Relaxed structures from a DFT study of the aqueous cleavage of the Si-O bond of SiF3-OSiH3 (a cluster model of SiO2) by NH2OH (by its O); 3 further explicit waters

They can include metastable forms and fragments. Learned potentials proposed many of the starting structures.

The reactants' complex (3 F, 12 H, 1 N, 5 O and 2 Si atoms, singlet), relaxed in B3LYP-D4 in a continuum of water:
23
pbc="F F F"
F 2.468 2.347 1.576
Si 1.311 1.632 0.74
F 2.003 0.306 0.211
F 0.221 1.274 1.835
O 0.846 2.652 -0.376
Si -0.257 3.063 -1.558
O -0.67 0.278 -0.625
N -0.189 -0.748 -1.494
O 0.057 -2.298 2.393
O 0.501 -3.076 -0.166
O -2.049 -0.914 1.335
H 0.117 4.433 -1.973
H -1.622 3.063 -0.994
H -0.132 2.141 -2.705
H -1.193 -0.194 0.08
H -0.823 -0.765 -2.301
H 0.703 -0.395 -1.852
H 0.744 -1.672 2.667
H 0.333 -2.61 1.492
H 1.417 -3.253 -0.43
H 0.235 -2.256 -0.678
H -2.679 -1.581 1.022
H -1.341 -1.426 1.802

The products' complex (3 F, 12 H, 1 N, 5 O and 2 Si atoms, singlet), relaxed in B3LYP-D4 in a continuum of water:
23
pbc="F F F"
F 0.474 -1.557 -1.092
Si -0.86 -2.029 -0.179
F -0.943 -3.433 -1.01
F -2.109 -2.527 0.828
O 0.994 1.118 1.005
Si -0.299 1.862 1.732
O 0.096 -2.01 1.259
N 1.409 -1.537 1.254
O -0.784 1.065 -2.605
O 1.541 1.846 -1.455
O -1.704 -0.706 -0.727
H -0.837 0.907 2.728
H -1.336 2.202 0.729
H 0.131 3.104 2.422
H 1.249 1.4 0.07
H 1.955 -1.938 0.478
H 1.835 -1.819 2.147
H -1.416 1.798 -2.655
H 0.717 1.571 -1.939
H 2.257 1.325 -1.848
H 1.397 -0.477 1.176
H -1.162 0.442 -1.938
H -2.603 -0.606 -0.382

An intermediate (3 F, 12 H, 1 N, 5 O and 2 Si atoms, singlet), relaxed in B3LYP-D4 in a continuum of water:
23
pbc="F F F"
F 0.746 2.401 0.897
Si 0.294 1.561 -0.495
F 0.786 2.821 -1.412
F -0.02 0.673 -1.891
O -1.301 1.501 -0.04
Si -2.126 2.149 1.25
O 1.42 0.377 0.033
N 1.611 -0.828 -0.653
O 3.905 -1.888 0.513
O -2.617 -0.735 -1.149
O -0.62 -2.377 -0.254
H -3.544 1.768 1.058
H -2.003 3.624 1.262
H -1.633 1.587 2.529
H -2.216 0.11 -0.851
H 2.469 -1.271 -0.237
H 1.757 -0.663 -1.658
H 3.792 -2.8 0.828
H 4.141 -1.383 1.308
H -3.455 -0.8 -0.667
H 0.771 -1.462 -0.518
H -1.397 -1.834 -0.546
H -0.761 -2.531 0.693

An intermediate (3 F, 12 H, 1 N, 5 O and 2 Si atoms, singlet), relaxed in B3LYP-D4 in a continuum of water:
23
pbc="F F F"
F 0.314 0.406 -3.429
Si 0.807 0.318 -1.811
F 2.059 1.319 -2.145
F 1.312 0.341 -0.154
O 1.052 -1.312 -1.91
Si 1.547 -2.506 -0.887
O -0.383 1.038 2.818
N -0.109 -0.167 2.161
O -0.952 2.636 0.84
O -2.153 -0.745 0.414
O -0.673 0.94 -1.296
H 0.685 -2.567 0.319
H 2.955 -2.301 -0.471
H 1.438 -3.785 -1.627
H -0.833 2.075 0.034
H -0.961 -0.512 1.636
H 0.179 -0.853 2.871
H -1.271 1.164 -2.026
H -0.605 1.698 2.078
H -1.749 -0.152 -0.258
H -0.299 3.347 0.753
H -3.005 -0.337 0.632
H 0.648 -0.046 1.459

An intermediate (3 F, 12 H, 1 N, 5 O and 2 Si atoms, singlet), relaxed in B3LYP-D4 in a continuum of water:
23
pbc="F F F"
F -0.141 2.8 1.191
Si -1.261 1.692 0.822
F -2.017 1.765 -0.607
F -2.47 2.528 1.593
O -1.335 0.35 1.741
Si -2.161 -0.199 3.071
O 0.114 0.861 -0.209
N 1.248 0.306 0.449
O -0.626 -0.693 -2.01
O 3.052 -1.171 -1.125
O 1.51 -1.635 -3.3
H -3.61 -0.265 2.774
H -1.922 0.701 4.223
H -1.64 -1.551 3.366
H -0.182 0.2 -0.984
H 1.769 1.114 0.805
H 0.885 -0.201 1.265
H 0.138 -1.061 -2.542
H -1.187 -0.217 -2.642
H 3.8 -0.576 -1.287
H 2.412 -0.639 -0.579
H 1.469 -2.59 -3.461
H 2.156 -1.52 -2.554

An intermediate (3 F, 12 H, 1 N, 5 O and 2 Si atoms, singlet), relaxed in B3LYP-D4 in a continuum of water:
23
pbc="F F F"
F 0.885 -2.05 2.091
Si -0.328 -1.449 1.09
F -1.489 -1.472 2.309
F -0.782 -2.998 0.589
O 0.702 -1.212 -0.265
Si 1.109 -2.108 -1.569
O -0.023 0.257 1.632
N 1.103 0.902 1.132
O -1.25 1.325 -1.484
O -0.112 3.25 0.171
O -1.763 -0.775 -0.029
H 1.761 -3.387 -1.185
H 2.07 -1.314 -2.376
H -0.071 -2.418 -2.417
H -1.548 0.046 -0.583
H 0.829 1.864 0.833
H 1.447 0.363 0.311
H -2.578 -0.585 0.462
H -0.591 1.114 -2.163
H -0.846 2.045 -0.946
H -0.739 3.667 0.784
H 0.375 3.984 -0.236
H 1.842 0.951 1.848

An intermediate (3 F, 12 H, 1 N, 5 O and 2 Si atoms, singlet), relaxed in B3LYP-D4 in a continuum of water:
23
pbc="F F F"
F 1.09 0.58 1.985
Si 0.844 0.68 0.297
F 1.164 2.343 0.354
F 0.605 0.736 -1.381
O -0.907 0.975 0.567
Si -1.638 1.326 2.009
O 2.662 0.476 0.031
N 3.007 -0.583 -0.794
O -1.165 -1.986 -1.494
O -2.384 0.187 -1.246
O 0.631 -1.077 0.201
H -1.611 0.176 2.945
H -3.055 1.631 1.688
H -1.031 2.509 2.664
H -1.966 -0.759 -1.44
H 3.947 -0.922 -0.546
H 3.009 -0.304 -1.788
H -0.455 -1.731 -0.826
H -1.743 0.595 -0.479
H -2.29 0.73 -2.048
H 2.306 -1.344 -0.658
H -1.638 -2.742 -1.111
H 0.618 -1.496 1.072

An intermediate (3 F, 12 H, 1 N, 5 O and 2 Si atoms, singlet), relaxed in B3LYP-D4 in a continuum of water:
23
pbc="F F F"
F 2.148 -0.745 0.68
Si 1.212 0.632 0.469
F 2.509 1.584 -0.031
F 1.418 1.069 2.08
O -0.297 -0.368 1.01
Si -1.81 0.261 1.431
O 0.038 2.048 0.431
N -0.33 2.536 -0.813
O -0.072 -2.258 -1.892
O -0.246 -2.878 0.702
O 0.794 0.22 -1.181
H -2.465 0.886 0.263
H -2.585 -0.93 1.848
H -1.679 1.202 2.558
H 1.547 0.335 -1.78
H 0.223 3.371 -1.059
H -0.22 -1.404 0.945
H -0.159 1.785 -1.519
H 0.637 -2.65 -2.423
H -0.139 -2.843 -0.288
H 0.246 -1.344 -1.665
H 0.558 -3.302 1.041
H -1.328 2.793 -0.806
